Computed values

tetragonal Zr₃NbPd₁₂ (space group P4/mmm)
functional: r²SCAN
partial DOS of Zr 4d states at E_F per eV and Zr atom: 0.39
partial DOS of Nb 4d states at E_F per eV and Nb atom: 2.79
partial DOS of Pd 4d states at E_F per eV and Pd atom: 0.12

cubic Hf₄C₃N (space group Pm3̄m)
functional: r²SCAN
partial DOS of Hf 5d states at E_F per eV and Hf atom: 0.19
partial DOS of C 2p states at E_F per eV and C atom: 0.13
partial DOS of N 2p states at E_F per eV and N atom: 0.071

rhombohedral LaNiPdGa (space group R3m)
functional: r²SCAN
La 5d electron count per atom (filled states): 2.1
lanthanum 5d band centre (filled states only, Fermi level at zero): -2.45 eV
La 4f electron count per atom (filled states): 0.2
lanthanum 4f band centre (filled states only, Fermi level at zero): -1.93 eV
Ni 3d electron count per atom (filled states): 8.9
nickel 3d band centre (filled states only, Fermi level at zero): -1.77 eV

BaMg2Zn2Sn2 (space group R-3m)
functional: r²SCAN
abs. cross section per particle volume (small sphere in water, 400–700 nm): 9.2 μm²/μm³
abs. cross section per particle volume (small sphere in water, 700–1350 nm): 3.2 μm²/μm³

NiCrTe2 (space group P21/c)
functional: r2SCAN+rVV10
highest spin moment in any atom-centred sphere: 3.10 μB
altermagnetic stabilisation energy, min E_other − min E_AM: -89 meV per magnetic atom

orthorhombic Ba₂AgSe₃ (space group Cmcm)
functional: r2SCAN+rVV10
partial DOS of Ag 4d states at E_F per eV and Ag atom: 0.39
partial DOS of Ba 5d states at E_F per eV and Ba atom: 0.11
partial DOS of Se 4p states at E_F per eV and Se atom: 0.99

monoclinic Cs₂UI₄F₂ (space group C2/m)
functional: r2SCAN+U shifted to the HSE06 gap
static index of refraction (electronic only): 1.74
high-frequency dielectric constant: 3.04
refractive index at 589 nm: 1.78
long-wavelength birefringence: 0.117
589 nm birefringence: 0.137
Abbe number V_d: 28

tetragonal Ir₂MoIn (space group P4/mmm)
functional: r²SCAN
average interband contribution to Im(ε) in the 800–2500 nm range: 33